Within PBE+U, NiSeO3F (P21/c) is found to have a formation enthalpy of -1.3 eV per atom.

Within GW (G0W0 from LDA), tetragonal BTO (P4mm) (+0.5% uniaxial deformation along [001]) is found to have a calculated energy gap of 3.4 eV. Measurements on BaTiO3 (P4mm) find a band gap of 3.2 eV (undoped).

Within PET-OMat-S (machine-learned potential), hexagonal ZrCuPb (P63/mmc) (remark: without LO-TO splitting) is found to have a highest Γ-point phonon frequency of 180 1/cm.

Within SevenNet-0 (machine-learned potential), Ru2Co2CuAl3 (P2/m) is found to have an incompressibility of 158 GPa.

Within MACE-MPA-0+D3(BJ) (machine-learned potential), monoclinic Cd2SSe (Cm) (biaxially strained by +1% in the (100) plane) is found to have a ΔE vs. the undeformed cell of 0.855 meV per atom and an average in-plane stress (tensile positive) of 0.507 GPa.

monoclinic Sc3Ga2N5 (C2/m) (constrained to the Sc3Al2N5 lattice) was studied in DFT-PBE, where its mean nearest-neighbour (NN) spacing equals 2.113 Å and its average distance from the Ga site to its 6 nearest neighbors equals 2.163 Å.

Within DFT-PBEsol, monoclinic Ga4Al4As7Sb (Pm) is found to have a calculated direct band gap of 0.352 eV.

Within HSE06@PBE, monoclinic MgSiO3 (magnesium metasilicate) (C2/m) (at 6 gigapascals) is found to have a calculated direct band gap of 6.888 eV. Experimentally, MgSiO3 (enstatite, Pbca) at ambient pressure has a band gap of 8.8 eV (300 K, normal-incidence specular reflectance).